[r²SCAN] Cu6AlGe (P-6m2, No. 187): D_calc = 8.164 g/cc, avg. NN distance r_NN = 2.567 Å, lattice parameter a = 5.202 Å, unit-cell edge length c = 4.174 Å, average nearest-neighbor distance at the 12-coordinate Al site = 2.588 Å
[r²SCAN] HfSi2GeO8 (Cmm2, No. 35): D_calc = 6.463 g/cc, avg. NN distance r_NN = 1.816 Å, lattice parameter a = 6.114 Å, b lattice parameter = 6.326 Å, unit-cell edge length c = 5.783 Å, average nearest-neighbor distance at the 6-coordinate Si site = 1.814 Å
[GGA-PBEsol] ZnPbSnSe3 (P3m1, No. 156): D_calc = 7.196 g/cc, avg. NN distance r_NN = 2.831 Å, lattice parameter a = 4.070 Å, unit-cell edge length c = 10.11 Å, average nearest-neighbor distance at the 6-coordinate Zn site = 2.718 Å
[r²SCAN] SrZrPbO5 (P-1, No. 2): D_calc = 6.290 g/cc, avg. NN distance r_NN = 2.111 Å, lattice parameter a = 5.770 Å, b lattice parameter = 6.378 Å, unit-cell edge length c = 7.710 Å, average nearest-neighbor distance at the 6-coordinate Sr site = 2.593 Å